Computed values

MoCo3Ga2 [P4/mmm, No. 123] was studied in r²SCAN, where its density of states at the Fermi level equals 0.41 per eV per atom.
PtVS2 [P63/mmc, No. 194] was studied in r²SCAN, where its DOS(EF) (with SOC) equals 0.33 per eV per atom and its cohesion energy calculated with SO coupling equals 4.72 eV per atom.